The (100) surface of Ca3PN in Pnma was studied in r2SCAN, where its E_vac − E_VBM equals 2.11 eV.
Within r2SCAN, HfMnSi(210) surface in #62 is found to have an E_surf of 1.98 J m⁻².
Within r2SCAN, a neutral Ir vacancy in MgFeIr2 in Fm-3m (Ir-rich) is found to have an E_f of 1.65 eV.
Within r²SCAN+D4, Zr3P2SeI in #160 is found to have a shear modulus of 29 GPa and a Young's modulus E of 71 GPa.
(NH4)2ThW6(S2)6S2Cl14 in #148 was studied in HSE06+D3, where its calculated band gap equals 3.27 eV.
VNi2Be(11-21) surface in #194 (spin-unpolarized) was studied in PBEsol, where its E_surf equals 2.66 J m⁻².
Within r2SCAN, Sc3Hf2B4N3 in #194 is found to have a crystallographic density D_x of 7.47 g/cm³, an energy above the convex hull of competing phases of 67 meV per atom, a cohesive energy per atom of 6.89 eV per atom and an electronic density of states at the Fermi level N(E_F) of 0.18 per eV per atom.
Ag47InS24 in #10 was studied in r²SCANh, where its crystallographic density D_x equals 6.64 g/cm³.
ZnAl6As4Se4 in #121 was studied in r²SCAN+rVV10, where its magnetization M equals 0.00 μB per atom.
Within r²SCAN+rVV10, LiBr in F-43m is found to have a crystallographic density D_x of 2.95 g/cm³, an energy above the convex hull of competing phases of 16 meV per atom and a cohesive energy per atom of 3.27 eV per atom. Experiment gives LiBr (Fm-3m) a density of 3.464 g/cm³ (298 K, given as specific gravity). Experiment gives LiBr (NaCl type, Fm-3m) a cohesive energy of 3.23 eV per atom.
ScZrInB3 in #164 was studied in r2SCAN (remark: the magnetic order is undecided), where its magnetization M equals 0.06 μB per atom.
A neutral Te vacancy in Li3TaTe4 in P-43m (Te-rich) was studied in r²SCAN+rVV10, where its E_f equals 3.28 eV.
Within r²SCAN+rVV10, Ge4TeSe3 in P63mc (elements: metals) is found to have a minimum anti-site pair energy of 1.70 eV.
Within rev-vdW-DF2, MgSbTe2I in #150 is found to have a formation energy per atom of -0.53 eV per atom.
α-aluminum sulfide in #169 was studied in r²SCAN+rVV10, where its formation energy per atom equals -1.25 eV per atom. Measurements on it find a formation enthalpy of -172.9 kcal/mol (298 K, combustion microbomb calorimetry).
Within r²SCAN+rVV10, cubic germanium monosulfide in #225 is found to have a magnetization M of 0.00 μB per atom.
Within r2SCAN, Mo6N7 in #225 is found to have a shear modulus of 209 GPa and a Young's modulus E of 522 GPa.
Within r2SCAN, CaSnTe2 in R-3m is found to have a crystallographic density D_x of 5.22 g/cm³ and a cohesive energy per atom of 3.52 eV per atom.
Within r²SCAN+D4, BiRh2Te3 in #164 is found to have a volume of 24.5 Å³ per atom.
Within r2SCAN, neutral V_N in NaSi6N4 in #9 (N-rich conditions) is found to have an E_f of 4.63 eV.
Mo3SeF24 in Fm-3m was studied in r²SCAN+D3, where its calculated band gap equals 4.62 eV.
Within r²SCANh, NaCa5Cu6P5Te in #8 is found to have a volume of 19.2 Å³ per atom.
Ba2Pt3O8(110) surface in #12 was studied in r2SCAN, where its E_surf equals 0.88 J m⁻².
Within evGW0, Y7Ni4Sb3Te6 in #157 is found to have a calculated band gap of 0.62 eV.
Within r2SCAN, FeNiAs2 in Pmc21 (no spin) is found to have a volume of 13.4 Å³ per atom.
Within r2SCAN, Y3AlO6 in #36 is found to have a formation energy per atom of -3.75 eV per atom.
Within r2SCAN, Ba7I2F12 in #139 is found to have a formation energy per atom of -3.90 eV per atom.
Ag7BiC32N24 in Cm was studied in r²SCAN+D4, where its crystallographic density D_x equals 2.87 g/cm³ and its energy above the convex hull of competing phases equals 539 meV per atom.
Within r2SCAN, the (0001) surface of Zr6C5As2 in P-3m1 is found to have an E_surf of 0.38 J m⁻².
Within r²SCAN+U, lepidocrocite (iron oxyhydroxide) in #36 (element: Li) is found to have a calculated bandgap of the Li-filled structure of 1.23 eV.
Within r2SCAN, SrY4O6 in #63 is found to have a formation energy per atom of -3.36 eV per atom.
potassium pyrovanadate (K4V2O7) in #19 was studied in r2SCAN, where its formation energy per atom equals -2.47 eV per atom.